Calculated properties

1. a regular Si-Si bond with added Cl near the interface of Si4O5N2 on Si(001), 1.0 Å into the Si from interface 1: r²SCAN (remark: one site in one model; one charge is only metastable; the passivant doesn't stay bonded at the defect; the defect moves or rebonds away from this site; its rebonding leaves an atom further out short of a bond; the same calculation in HSE06 missed its lab check) thermodynamic transition level ε(0/-1) relative to the Si valence band maximum -0.01 eV